Ga2 Mg1 N4 Sn1 [I$\bar{4}$2m]; a search for surface states (r²SCAN) (remark: may differ on a face or cut of like energy); theoretical extent of unoccupied surface states into the band gap 0.17 eV; theoretical intrusion of filled surface bands into the bulk gap 0.28 eV; theoretical energy range of the band gap covered by surface states 0.45 eV
Er2 Hf1 S5 [Pnma]; a search for surface states (r²SCAN) (remark: 4f levels left out); theoretical extent of unoccupied surface states into the band gap 0.00 eV; theoretical intrusion of filled surface bands into the bulk gap 0.00 eV; theoretical energy range of the band gap covered by surface states 0.00 eV